DFT results

Compound & Space group & System & Theory & Result \\
\hline
monoclinic HfO2 & - & defect pair of a substitutional S impurity at the O site and a substitutional W impurity at the Hf site (S_{O}–W_{Hf}), charge +1, spin 1/2, on the O site with 4 Hf at a mean 2.20 Å, about C1 symmetry, nucleus: Hf with 7 O at 2.03 to 2.25 Å, 3.27 Å from the atom with the most spin, mean of 2 alike & HSE06 & net unpaired spin inside the atomic Voronoi polyhedron 0.006 electrons; N_d↑ − N_d↓ in the atom's PAW sphere 0.004 electrons \\
diamond cubic Si & Fd-3m & defect pair of a substitutional Sn atom and an interstitial Co atom (Sn_{Si}–Co_{i}), charge +1, spin 1, about C2v symmetry, nucleus: Si with 4 Si at 2.35 to 2.39 Å and 1 Co at 2.40 Å, 2.4 Å from the atom with the most spin, mean of 2 alike & r2SCAN on HSE06 geometries & net unpaired spin inside the atomic Voronoi polyhedron 0.049 electrons \\